Computed values

We ran r2SCAN on a Ga atom (bonded to 4 O; 3.08 Å from the defect) at interstitial H (charge +1; as a hydroxyl; nearest metals In at 2.4 Å, In at 2.4 Å, In at 3.0 Å, Ga at 3.1 Å and Ga at 3.1 Å) in non-crystalline In-Ga oxide of metal composition In:Ga = 2:1 (remark: such values missed their lab check; a learned potential made the glass) and found that its ⁷¹Ga QCC (C_Q) is 7.3 MHz and its asymmetry parameter η of the electric field gradient tensor is 0.74.